Rh13Al2 in P-1, No. 2 by r²SCAN => Fermi-level density of states 1.00 per eV per atom
V4SnC2P in P-6m2 by r²SCAN => Fermi-level density of states 0.56 per eV per atom
YPt6Al in P4/mmm, No. 123 by r²SCAN => Fermi-level density of states 0.68 per eV per atom
Ca3Ga4Ge4 in C2/m, No. 12 by r²SCAN => Fermi-level density of states 0.25 per eV per atom
RbPuAu2Sb2 in P-3m1, No. 164 by r2SCAN+rVV10 => Fermi-level density of states 0.080 per eV per atom
YZn2 in Fd-3m by r²SCAN => Fermi-level density of states 0.52 per eV per atom
La5Al2Sn2 in Cmce by r²SCAN => Fermi-level density of states 0.67 per eV per atom
VMnCoRu in F-43m by r²SCAN => Fermi-level density of states 0.24 per eV per atom
Fe2Ni8Cu in C2/m by r²SCAN => Fermi-level density of states 0.85 per eV per atom
Ti6TaBi in Amm2, No. 38 by r²SCAN => Fermi-level density of states 0.88 per eV per atom
NbW in Fd-3m, No. 227 by r²SCAN => Fermi-level density of states 0.65 per eV per atom
Nb5Ag in Cmmm, No. 65 by r²SCAN => Fermi-level density of states 0.89 per eV per atom